{"formula": "a-Ca₀.₉Al₀.₁O₁.₀₅/GaN gate stack", "xc": "r²SCAN with hybrid band edges", "remark": "a learned potential made the glass; this method failed a lab check: barrier for electrons", "conduction band offset ΔEc (positive if lower in GaN) [eV]": 1.265}
{"formula": "film of ZrPtGe(001) on cubic SrZrO₃(100)", "xc": "r²SCAN+rVV10 with HSE06 band edges", "remark": "this method failed a lab check: a barrier's change between two metals on one substrate", "Schottky barrier to the conduction band [eV]": 1.87, "Schottky barrier to the valence band [eV]": 2.98}
{"formula": "a-Mg₀.₈Ti₀.₂O₀.₈₇N₀.₂₂/GaSb gate stack", "xc": "r²SCAN with hybrid band edges", "remark": "a learned potential made the glass; this method failed its lab check", "conduction band offset ΔEc (positive if lower in GaSb) [eV]": 1.686, "valence band offset ΔEv (positive if lower in Mg₀.₈Ti₀.₂O₀.₈₇N₀.₂₂) [eV]": 2.619}
{"formula": "PtP₂(110) with a hexagonal MoS₂(0001) overlayer", "xc": "r²SCAN+rVV10 with HSE06 band edges", "valence band offset ΔEv (positive if lower in PtP₂) [eV]": -0.12, "conduction band offset ΔEc (positive if lower in PtP₂) [eV]": -0.43}
{"formula": "Sr₃SnO(100) on Sc₄C₃(100)", "xc": "r²SCAN+rVV10", "minimum atom–atom distance between film and substrate [Å]": 2.13}
{"formula": "oxygen interstitial at the NiSi(001)/Si(001) interface", "case": "incorporated dose: 0.56x10^14 at/cm2", "xc": "r²SCAN", "remark": "another sort of site lies lower; an idealized interface; this method failed its lab check", "change in electron barrier height upon doping [eV]": 0.00}
{"formula": "film of MgPd(110) on ZnSe(110)", "xc": "r²SCAN+rVV10 with HSE06 band edges", "remark": "this method failed a lab check: a barrier's change between two metals on one substrate", "Schottky barrier to the conduction band [eV]": 0.60, "Schottky barrier to the valence band [eV]": 1.75}
{"formula": "C49-TiSi2 on Si(001), with segregated La", "xc": "r²SCAN with HSE06 band edges", "remark": "this method failed its lab check", "Schottky barrier to the conduction band [eV]": 0.07, "Schottky barrier to the valence band [eV]": 1.05}
{"formula": "junction between Zn₀.₅Cd₀.₅S₀.₈₁₂₅Te₀.₁₈₇₅ and GaAs₀.₁₈₇₅P₀.₃₇₅Sb₀.₄₃₇₅, (110) orientation, at the in-plane lattice constant of Ge", "xc": "HSE06+SOC", "remark": "this method failed a lab check: barrier for electrons", "conduction band offset ΔEc (positive if lower in Zn₀.₅Cd₀.₅S₀.₈₁₂₅Te₀.₁₈₇₅) [eV]": 0.415}
{"formula": "junction between In₀.₃₇₅Al₀.₁₂₅Ga₀.₅As₀.₉₃₇₅Sb₀.₀₆₂₅ and AlAs₁₋ₓSbₓ (x = 0.125), (001) orientation, at the in-plane lattice constant of InP", "xc": "HSE06+SOC", "conduction band offset ΔEc (positive if lower in In₀.₃₇₅Al₀.₁₂₅Ga₀.₅As₀.₉₃₇₅Sb₀.₀₆₂₅) [eV]": 0.484, "valence band offset ΔEv (positive if lower in AlAs₀.₈₇₅Sb₀.₁₂₅) [eV]": 0.279, "calculated energy gap of In₀.₃₇₅Al₀.₁₂₅Ga₀.₅As₀.₉₃₇₅Sb₀.₀₆₂₅ [eV]": 0.774, "calculated energy gap of AlAs₀.₈₇₅Sb₀.₁₂₅ [eV]": 1.537}
{"formula": "crystalline CuIr gate on a-Al₂O₃, interfacial oxygen 4.5 nm⁻²", "xc": "r²SCAN", "remark": "a learned potential made the glass; this method failed its lab check", "effective work function [eV]": 5.991}
{"formula": "Nb₃Ge on top of Ga₂AsSb(001)", "xc": "r²SCAN", "interfacial energy [J m-2]": 0.21}
{"formula": "BaNbO₃(100) on Rh(100)", "xc": "r²SCAN+rVV10", "interface separation energy [J m-2]": 3.00, "minimum atom–atom distance between film and substrate [Å]": 2.22, "contact potential difference Φ(BaNbO₃) − Φ(Rh) [eV]": -2.74}
{"formula": "Co₃B on top of 3C-SiC(001)", "xc": "r²SCAN with HSE06 band edges", "remark": "this method failed its lab check", "Schottky barrier to the conduction band [eV]": 0.52, "Schottky barrier to the valence band [eV]": 1.70}
{"formula": "Ca on top of Ga₂AsP(110)", "xc": "r²SCAN", "interfacial energy [J m-2]": -3.05}
{"formula": "I-42d ZnSiAs2(110) on I-42d AgGaS2(110), fit 2", "xc": "r²SCAN+rVV10 with dielectric-dependent hybrid r²SCAN band edges", "remark": "this method missed its lab check", "valence band offset ΔEv (positive if lower in AgGaS₂) [eV]": 1.08, "conduction band offset ΔEc (positive if lower in AgGaS₂) [eV]": 0.20}
{"formula": "film of Cu₃Au(100) on BaO(100)", "xc": "r²SCAN+rVV10 with HSE06 band edges", "remark": "this method failed a lab check: a barrier's change between two metals on one substrate", "Schottky barrier to the conduction band [eV]": 0.46, "Schottky barrier to the valence band [eV]": 2.77}
{"formula": "P-6m2 WN(10-12) on P63/mmc CuAlO2(10-10)", "xc": "r²SCAN+rVV10 with HSE06 band edges", "remark": "this method failed a lab check: a barrier's change between two metals on one substrate", "Schottky barrier to the conduction band [eV]": 1.01, "Schottky barrier to the valence band [eV]": 2.49}
{"formula": "film of NiS(02-21) on CdTe(110)", "xc": "r²SCAN+rVV10 with HSE06 band edges", "remark": "this method failed a lab check: a barrier's change between two metals on one substrate", "Schottky barrier to the conduction band [eV]": 0.60, "Schottky barrier to the valence band [eV]": 0.69}
{"formula": "SnWO₄(100) with a SrCO₃(001) overlayer", "xc": "r²SCAN+rVV10 with HSE06 band edges", "valence band offset ΔEv (positive if lower in SnWO₄) [eV]": -1.51, "conduction band offset ΔEc (positive if lower in SnWO₄) [eV]": 3.12}
{"formula": "LaPt₅ on top of Ga₂AsSb(110)", "xc": "r²SCAN", "interfacial energy [J m-2]": 0.22}
{"formula": "junction between PbZrO₃ and LaAlₓY₁₋ₓO₃ (x = 0.5), (001) orientation, at the in-plane lattice constant of LaAl₀.₅Y₀.₅O₃", "xc": "a dielectric-dependent hybrid+SOC", "valence band offset ΔEv (positive if lower in LaAl₀.₅Y₀.₅O₃) [eV]": 0.891, "calculated energy gap of PbZrO₃ [eV]": 3.314, "calculated energy gap of LaAl₀.₅Y₀.₅O₃ [eV]": 6.715}
{"formula": "junction between In₀.₂₅Al₀.₁₂₅Ga₀.₆₂₅N and AlₓGa₁₋ₓN (x = 0.6875), (0001) orientation, at the in-plane lattice constant of GaN", "xc": "HSE06+SOC", "conduction band offset ΔEc (positive if lower in In₀.₂₅Al₀.₁₂₅Ga₀.₆₂₅N) [eV]": 1.381, "calculated energy gap of In₀.₂₅Al₀.₁₂₅Ga₀.₆₂₅N [eV]": 2.449, "calculated energy gap of Al₀.₆₈₇₅Ga₀.₃₁₂₅N [eV]": 4.447}
{"formula": "VB(010) on hexagonal MoTe₂(0001)", "xc": "r²SCAN+rVV10", "minimum atom–atom distance between film and substrate [Å]": 2.62, "dipole potential step across the interface [eV]": -0.38}
{"formula": "amorphous Si1O1.45N0.36 on SiGe", "xc": "r²SCAN", "remark": "a learned potential made the glass; this method failed its lab check", "insulator mass density ρ [g/cm3]": 2.407, "gate dielectric optical permittivity ε_opt": 2.474}
{"formula": "a-Y₀.₉Hf₀.₁O₁.₁₃N₀.₂₈/GaN gate stack", "xc": "r²SCAN", "remark": "a learned potential made the glass", "insulator mass density ρ [g/cm3]": 5.277, "gate dielectric optical permittivity ε_opt": 4.239}
{"formula": "c-BN(110) with a MoO₃(100) overlayer", "xc": "r²SCAN+rVV10 with HSE06 band edges", "valence band offset ΔEv (positive if lower in BN) [eV]": -1.77, "conduction band offset ΔEc (positive if lower in BN) [eV]": -4.36}
{"formula": "Pa-3 SrN2O6(110) on C2/m Zn2V2O7(021)", "xc": "r²SCAN+rVV10 with HSE06 band edges", "valence band offset ΔEv (positive if lower in Zn₂V₂O₇) [eV]": -1.25, "conduction band offset ΔEc (positive if lower in Zn₂V₂O₇) [eV]": 1.08}
{"formula": "HfAl₃ on top of O-terminated diamond(001)", "xc": "r²SCAN with HSE06 band edges", "remark": "this method failed its lab check", "Schottky barrier to the conduction band [eV]": 3.09, "Schottky barrier to the valence band [eV]": 2.21}
{"formula": "PaN(110) on SrH₂(011)", "xc": "r²SCAN+rVV10", "remark": "this method failed a lab check: work of separation", "interface separation energy [J m-2]": 1.26}
{"formula": "CuZn on top of Ge(110)", "xc": "r²SCAN", "interfacial energy [J m-2]": 0.86}
{"formula": "B₂O₃(01-11) with a KLaS₂(10-14) overlayer", "xc": "r²SCAN+rVV10 with HSE06 band edges", "valence band offset ΔEv (positive if lower in B₂O₃) [eV]": 2.70, "conduction band offset ΔEc (positive if lower in B₂O₃) [eV]": -2.37}